{"formula": "ordered Rb₀.₈K₀.₂H", "sg": "R-3m, rhombohedral", "case": "-3% equibiaxial strain in (0001)", "xc": "PET-OMat-S (machine-learned potential)", "volume per atom [Å^3/atom]": 25.5}
{"formula": "In₄NAs₃", "sg": "P3m1, trigonal", "case": "pressure: 4.5 GPa", "xc": "TM", "volume per atom [Å^3/atom]": 23.2}
{"formula": "AgCuIn₂Te₄", "sg": "I-42m, tetragonal", "xc": "PET-OMat-S (machine-learned potential)", "volume per atom [Å^3/atom]": 33.0}
{"formula": "H", "sg": "I4/mmm, tetragonal", "xc": "r2SCAN+D3(BJ)", "remark": "doubtful: two programs disagree under rVV10", "volume per atom [Å^3/atom]": 12.9}